First-principles data

We ran r2SCAN+rVV10 on Ba1 I4 La1 (C2/c, monoclinic) and found that its absorption cross section per unit volume of a small sphere in water from 400 to 700 nm is 4.3 μm²/μm³ and its absorption cross section per unit volume of a small sphere in water from 700 to 1350 nm is 5.2 μm²/μm³.